| crystal | symmetry | case | theory | remark | result |
|---|---|---|---|---|---|
| Mg in place of one Sc atom 2.6 Å below the Sc-terminated ScSi(010) surface | - | axes c < a < b | BEEF-vdW on rescaled rev-vdW-DF2 geometries | the same calculation in rev-vdW-DF2 missed its lab check on pure metals; run without spin, though it may be magnetic | Mg_Sc defect formation energy with chemical potentials from solid Mg and solid Sc 1.75 eV |
| bare β-Ga2O3(010) | - | F atom (in F5W; bonded to W; F-W 1.86 Å) of reacted WF6 (split into F5W (on Ga and O) and F (on Ga)), coverage 0.73 per nm² | r²SCAN ΔSCF on r²SCAN+rVV10 geometries | not checked against measurements; the surface is metastable, as it has a lower form; other products may be lower; less sure, as electrons probably drifted into a level that the hole pulls down | F 1s XPS chemical shift referenced to the F atom bonded to W in the free WF6 molecule -2.74 eV; final-state component ΔE_final of the F 1s shift from F bonded to W in WF6 gas -1.38 eV |
| Si3H8(ads) → SiH3SiH2SiH2(ads) + H(ads) on Si-terminated tetragonal WSi2(112), CO-precovered at 9.6 nm⁻² | - | A = 1.24 nm² | harmonic transition-state theory on r²SCAN+rVV10//rev-vdW-DF2 | the same calculation in rev-vdW-DF2 missed its lab check on clean surfaces' barriers; the layer has a lower arrangement that the search missed; the surface itself rearranges; counts from the reactant's rearranged layer; the top may be too high, as its layer is in a higher form than the reactant's; the search may have missed a lower arrangement of the layer; may include a further rebuilding of the surface; the layer is metastable; only an estimate, as no saddle converged | log10 of the probability of reaction per impinging gas molecule at 300 °C, provided the layer does not block it -15.4 |
| uncovered (111) face of rhodium | - | Cl atom (in ClGa; bonded to Ga) of reacted GaCl3 (split into ClGa (on Rh) and 2 × Cl (on Rh)), surface concentration Γ = 1.01 nm⁻² | r²SCAN on r²SCAN+rVV10 geometries | other products may be lower | ground-state partial charge on Cl from Bader analysis -0.54 e |
| cubic GaSb | - | point defect Sn(Sb), q = -1 | DFT (PBEsol) | the host's gap nearly or wholly closes in this functional | harmonic tin–gallium stretch constant for the 4 closest gallium atoms 6.3 eV/Å² |
| Q³ α-cristobalite SiO2(101) surface (4.9 SiOH nm⁻²) | - | band of the Si-O stretch of OH bonded to Hf and Si (one mode per cell) at the reacting site before the step O-HfBr3* + H2S → O-HfBr2(SH)* + HBr (earlier: HfBr4 binds at O-H and loses Br as HBr), simulation cell of 1.6 nm² | r²SCAN+rVV10 | - | average interatomic distance in the bonds that stretch 1.677 Å; k∥ (Cartesian, interatomic, along the bond) 18.4 eV/Å² |
| amorphous Ga-Zn-O with Ga:Zn = 1:5 | - | O atom (bonded to 3 Ga at 1.87 to 1.93 Å), quenched structure 7, no defects | r2SCAN meta-GGA | such values missed their lab check; a learned potential made the glass | ¹⁷O quadrupole coupling constant (C_Q) 4.67 MHz; electric-field-gradient (EFG) asymmetry η 0.38 |
| CZr | Fm-3m, No. 225 | Sn diffusion by exchange with a vacancy, substitutional on the Zr site, paired with V_Zr | r2SCAN meta-GGA | not checked against measurements; a lower path may be missing; activation energies built on it missed their lab check | Em (3D) 5.49 eV; maximum saddle-point energy of the dopant-moving jumps, with the lowest dopant–vacancy pair as zero 3.87 eV |
| uncovered (111) face of iridium | - | band of the antisymmetric C-H stretch of CH3 bonded to C (2 modes per cell) at the reacting site after the step Ru(EtCp)2 → C14H17Ru* + H* (Ru(EtCp)2 dissociates at a C-H bond of an ethyl's CH3), simulation cell of 1.0 nm² | rev-vdW-DF2 | the product may have lower forms | average interatomic distance in the bonds that stretch 1.103 Å |
| reaction Ru(C6H6)(chd)* → Ru(cyclo[CH2CHCHCHCHCH])(C6H6)* + H* on Ru(0001) precovered with 7.5 CO per nm² | - | 1.59 nm² cell, chd: 1,3-cyclohexadiene | harmonic transition-state theory on r²SCAN+rVV10//rev-vdW-DF2 | the same calculation in rev-vdW-DF2 missed its lab check on clean surfaces' barriers; may be too fast, as any rise to the separated fragments isn't counted | log10 k_fwd (s⁻¹) at 200 °C 2.0; log10 k_fwd (s⁻¹) at 300 °C 4.0; log10 k_fwd (s⁻¹) at 400 °C 5.4 |
| amorphous InGaZnO_x (In/Ga/Zn molar ratio 1/1/2) | - | O atom (of a hydroxyl; neighbours Zn at 2.08 Å (which has 4 O), Zn at 2.11 Å (4 O), In at 2.13 Å (5 O); H at 0.988 Å; 0.99 Å from the defect) at interstitial H (charge +1; as a hydroxyl; nearest metals Zn at 2.4 Å, Zn at 2.6 Å, Ga at 2.6 Å, In at 2.8 Å and Ga at 2.8 Å) | HSE06 ΔSCF on r²SCAN geometries | a learned potential made the glass; without the cell's charged background, about 0.2 eV higher per unit of positive charge | O 1s chemical shift in binding energy, referenced to the average of all O sites in the defect-free film 1.66 eV |
| Ru-site Mg at the [1-10] symmetric tilt Σ3 (111) grain boundary in CsCl-type RuAl | - | areal solute density 1/0.62 nm⁻² | RPBE | not checked against measurements | E_seg at the most stable segregation site, relative to a substitutional site in bulk RuAl (negative if bound) -0.12 eV |
| O_i near the a-HfO2/a-InGa3Zn2O8 interface | - | 0.7 Å from interface 1 in a-HfO2, bonded to 2 O for q = +2 and to 2 Hf + 2 Zn for q = -2 | HSE06 hybrid DFT | one site in one model | total spin magnetisation in charge state -2 0.00 μ_B; d(O–Zn), shortest bond of the O atom, q = -2 1.929 Å; intrinsic atomic orbital (IAO) partial charge of O in charge state -2 -1.07 e |
| amorphous In-Ga-O with In:Ga = 1:2 | - | O atom (bonded to 2 In and 1 Ga at 1.95 to 2.23 Å), quenched structure 5, no defects | HSE06 on r²SCAN geometries | such values missed their lab check; a learned potential made the glass | ¹⁷O quadrupole coupling constant (C_Q) 3.95 MHz |
| transition state of the gas-phase protolysis TiCpCl3 + N2H4 → Ti(NH2NH)Cl3 + CpH | - | via the spin-singlet route | ωB97X-D3(BJ) | - | r(H–C) for the bond being formed 1.35 Å; MBO(H···C) for the bond being formed 0.53 |
| rock-salt SrO supercell with 8 of its 16 Sr atoms replaced by Ba | - | a single unstressed quasi-random cell | HSE06 on r²SCAN+rVV10 geometries | not checked against measurements | energy of mixing from 0.5 NaCl-type SrO + 0.5 NaCl-type BaO 57.2 meV per formula unit |